DFT results

Hg3HfSe2Br6 [P21/c]
functional: HSE12s
theoretical band gap: 3.30 eV

indium gallium aluminum phosphide InGaAl₅P₇ [R3m], (0001) biaxial strain, ε = +1%
functional: r²SCAN+rVV10
hole mass (harmonic mean over directions): 0.406 m_e

Ag-Ga compound Ag₈Ga [I4/mmm]
functional: AM05
remark: doubtful: it includes the strain energy of another functional's geometry
energy of formation: -0.01 eV per atom

Ta-W-Mo compound TaW₅Mo₄ [P4/mmm], (001) biaxial strain, ε = -1.5%
functional: rSCAN
reflectance at 589 nm: 59.10 %
refractive index at 589 nm: 3.575
extinction coefficient at 589 nm: 3.746
refractive index at 193 nm: 1.247
extinction coefficient at 193 nm: 3.491